First-principles data

Task: estimate the ωB97X-D3(BJ) result for gaseous CuH(dmap)⁺ (singlet, rearranged, cation of: (1-dimethylamino-2-propoxo)hydridocopper).
Answer: shortest Cu-H distance 2.820 Å, Cu-O distance 2.062 Å and Cu-N distance 2.019 Å

Q: What does r²SCAN+rVV10 give for Cu(111) under a methylated silica monolayer that faces it with 4 Si–H groups per Si8O12 cell (model low-k dielectric) (remark: an idealized interface)?
A: The shortest Cu-H distance is 1.94 Å, the shortest Cu-O distance is 3.76 Å, the shortest Cu-Si distance is 3.37 Å, the work function including the monolayer's own dipole is 3.07 eV and the Bader charge of the monolayer per cell is -0.05 e.